Computed values

Crystal & Space group & Case & Theory & Remark & Result \\
\hline
rutile germanium oxide & P4$_2$/mnm & P at an interstitial site & DD-RSH-CAM & a lower state may be missing; a charge may not be stable; the host's gap may be too wide; this method missed its lab check & transition level above valence band (+1/-1) 5.12 eV; transition level below conduction band (+1/-1) 0.11 eV \\
tetragonal ZrTi$_2$Ga$_4$ & I4/mmm & r2SCAN structure & PBEsol + Boltzmann transport with a constant mean free path & the same calculation in r2SCAN missed its lab check; so anisotropic that a polycrystal's value can lie far from the mean & apparent carrier density from the size of the mean Hall coefficient at 295 K 2.45 ×10²² cm⁻³; Hall mobility at 295 K per nm of mean free path 1.93 cm²/(V s) \\
amorphous oxide of In and Zn in the atomic ratio 1:1 & - & Zn atom (bonded to 4 O; 3.50 Å from the defect) at an O vacancy holding two H (charge 0; as two H on metals; the missing O was bonded to 2 In and 1 Zn; nearest metals Zn at 1.9 Å, In at 2.0 Å, In at 2.1 Å, In at 3.1 Å and In at 3.4 Å) & r2SCAN & not checked against measurements; a learned potential made the glass; includes a lasting rearrangement of the glass; with the core hole its sign may differ & initial-state Zn 1s binding-energy shift (relative to its element's mean in the defect-free film) 0.21 eV; initial-state Zn 1s binding-energy shift (relative to the same atom without the defect) 0.03 eV \\
a-InGaZnO$_4$ model prepared by cooling at 270 K/ps & - & Zn atom (bonded to 4 O; 3.88 Å from the defect) at an O vacancy (charge +2; the missing O was bonded to 2 In and 1 Ga; nearest metals Ga at 1.9 Å, In at 2.4 Å, In at 2.6 Å, Ga at 3.5 Å and Ga at 3.5 Å) & HSE06 on r2SCAN geometries & such values missed their lab check; a learned potential made the glass & quadrupole coupling C_Q of ⁶⁷Zn -13.1 MHz \\
a shorted capacitor of monoclinic (P21/c) HfO2 (001) between W(110) electrodes & - & 8 cation planes thick, clamped to the polar phase's lattice, twofold axis a along the polar phase's long axis, bcc W strained to fit the film, abrupt single-domain model, planes counted from an interface, mean of both sides & r2SCAN+rVV10 & not checked against measurements & mean cation Bader charge in cation plane 1 2.41 e; mean cation Bader charge in cation plane 2 2.64 e; mean cation Bader charge in cation plane 3 2.64 e; mean cation Bader charge in cation plane 4 2.64 e \\
In-Ga-Zn oxide (amorphous, 2:2:1 metal atomic ratio) & - & O atom (bonded to 1 In, 1 Ga and 1 Zn at 1.81 to 2.11 Å), defect-free, quenched sample 3 & LAK on r2SCAN geometries & such values missed their lab check; a learned potential made the glass & quadrupole coupling C_Q of ¹⁷O 4.28 MHz \\
reaction Rh(CH3CH(CH2)CH3)F3* → Rh(CH3CH(CH2)CH3)F2* + F* on Al/Rh-terminated RhAl(110) & - & - & rev-vdW-DF2 & this method puts whole depositions too far uphill & reaction energy (each species adsorbed separately) -0.07 eV \\
cyclo-CCCH$_2$CHCHCCH$_2$CH adsorption structure on Rh(211) & - & - & r2SCAN+rVV10//rev-vdW-DF2 & the same calculation in rev-vdW-DF2 missed its lab check; the slab's lower magnetic state isn't used & formation energy (against CH4(g) and H2(g)) 8.53 eV \\
hexagonal tantalum diboride & P6/mmm & Al at an interstitial site & r2SCAN & not checked against measurements; the ideal crystal is unstable in this method; it pushes an atom of B off its site & solution energy (against bulk Al) 8.11 eV \\
clean Cu(111) surface & - & tetrakis(dimethylamido)hafnium adsorbed on a full inhibitor layer of pyrrole (bound by pyrrole → C4H4N* + ½ H2; 4.0 per nm²), 1.48 nm² cell & optB88-vdW//r2SCAN+rVV10 & not checked against measurements & molecular adsorption energy (negative if bound) -1.06 eV \\
ZnO (wurtzite), Mg content 66.7% of cation sites & - & (0001) film at +1% biaxial strain, one quasi-random Mg32Zn16O48 cell & HSE06 on r2SCAN+rVV10 geometries & this method missed its lab check & computed band gap (counting any defect levels) 4.07 eV \\
amorphous SiO$_2$ with 4.1×10¹⁴ OH/cm² & - & tricarbonyl(1,3-cyclohexadiene)ruthenium adsorbed on a full inhibitor layer of acetic acid (bound by AcOH + OH* → C2H3O2* + H2O; 3.4 per nm²), less one molecule per cell,, 1.45 nm² cell & transition-state theory on rev-vdW-DF2//r2SCAN+rVV10 & not checked against measurements; one patch of a glass that a learned potential made; the slab has a lower form; with estimated vibrations & log10 of the rate constant of molecular desorption in s⁻¹ (150 °C) 12.6 \\
beta-trisilicon tetranitride & P6$_3$/m & Sb dopant on a N site, on the N site with 3 Si neighbours at a mean 1.74 Å, net spin 0 μB at charge +4 and 1 μB at charge +3 & HSE06 & it has rearranged away from the named sites; an unsure charge correction & transition level above valence band (+4/+3) 0.09 eV; transition level below conduction band (+4/+3) 5.68 eV \\
amorphous In-Ga-Zn oxide (In:Ga:Zn = 5:1:6) & - & H atom (of a hydroxyl; nearest O at 0.973 and 2.14 Å; its O has In at 2.15 Å (which has 5 O), In at 2.20 Å (6 O), Zn at 2.27 Å (5 O)) at interstitial H (charge +1; as a hydroxyl; nearest metals Zn at 2.3 Å, In at 2.4 Å, In at 2.5 Å, Zn at 2.6 Å and In at 3.0 Å) & r2SCAN & such values missed their lab check, which had only other elements; a learned potential made the glass & quadrupole coupling C_Q of ²H 0.271 MHz; field-gradient asymmetry η 0.02 \\
cubic wolfram & Pm$\bar{3}$n & H hopping between interstitial positions, no tunneling & r2SCAN + harmonic transition-state theory & this method missed its lab check on activation energies & ratio of deuterium's diffusivity to hydrogen's (100 °C) 0.82; ratio of deuterium's diffusivity to hydrogen's (400 °C) 0.77; ratio of deuterium's diffusivity to hydrogen's (800 °C) 0.73 \\
the gas-phase dissociative ionization e⁻ + SbH2Et → SbHEt⁺ + H + 2 e⁻ & - & - & CCSD(T)//ωB97X-D3(BJ) & not checked against measurements & thermochemical threshold energy at 0 K 10.54 eV \\